Calculations on L12 AgAu3 with DFT (r2SCAN) yield a ratio of absorption cross-section to particle volume for a small sphere suspended in water at wavelengths of 400 to 700 nm of 34 μm²/μm³ and a ratio of absorption cross-section to particle volume for a small sphere suspended in water at wavelengths of 700 to 1350 nm of 0.74 μm²/μm³.

With r2SCAN+rVV10, we obtain for monoclinic C8H6Cl2HgN4 (P2/c) an electron effective mass m* of 4.00 m₀.

Calculations on tetragonal Zr2VNi (P4/mmm) with DFT (r2SCAN) yield a V NQCC (absolute value) of 4.00 MHz, a highest NQR transition frequency for V of 0.857 MHz, a principal EFG component V_zz at the Ni site of -2.10 ×10²¹ V/m², a Ni-site field-gradient asymmetry parameter of 0.00, a Ni NQCC (absolute value) of 8.22 MHz and a highest NQR transition frequency for Ni of 4.11 MHz.

Calculations on PbCdMn2Br8 (P2/m) with r2SCAN+U+rVV10 yield an enthalpy of formation of -1.1 eV per atom.